harmonic transition-state theory on RPBE//rev-vdW-DF2 run on MoOCl4* dissociation to MoOCl3* + Cl* on O/Mo(110) with 6.2 O atoms/nm², 1.12 nm² cell (remark: no saddle, as the path falls straight to the products; may be too fast, as any rise to the separated fragments isn't counted) finished: log10(reaction probability per collision from the gas) at 300 °C, site blocking by the layer ignored = 0.0
harmonic transition-state theory on rev-vdW-DF2 run on CH3CH2OH* dissociation to CH3CH2O* + H* on Cl/Rh(111) with 6.0 Cl atoms/nm², 1.01 nm² cell (remark: this method missed its lab check on clean surfaces' barriers; any barrier to entering the layer is left out) finished: log10(reaction probability per collision from the gas) at 300 °C, site blocking by the layer ignored = -4.5
harmonic transition-state theory on r²SCAN+rVV10//rev-vdW-DF2 run on elementary step HCN* → CH* + N* on CH-precovered Ru(0001) (9.8 CH/nm²), 1.02 nm² cell (remark: the same calculation in rev-vdW-DF2 missed its lab check on clean surfaces' barriers; any barrier to entering the layer is left out) finished: log10(reaction probability per collision from the gas) at 300 °C, site blocking by the layer ignored = 0.0